Formula  Symmetry  Case  Theory  Result
TiRh7  Fm-3m  +3% isotropic strain within the (001) plane  r2SCAN+SOC  density of electronic states g(E) within roughly 0.2 eV on either side of the Fermi level 0.925 states/eV per atom; strain energy 29.89 meV/atom; average in-plane normal stress (+ tensile, − compressive) 10.93 GPa
Ta5Nb3  P4/mmm  -  DFT (LDA)  density of electronic states g(E) within roughly 0.2 eV on either side of the Fermi level 1.402 states/eV per atom
Sr2RuGa  R3m  +1.5% biaxial strain in the (0001) plane  DFT-HSE06  density of electronic states g(E) within roughly 0.2 eV on either side of the Fermi level 0.642 states/eV per atom; mean Fermi speed 4.854 10⁵ m/s; strain energy 5.389 meV/atom; average in-plane normal stress (+ tensile, − compressive) 1.575 GPa
TiPdRhGa  I-4m2  -  DFT-r2SCAN  computed band gap 0.00 eV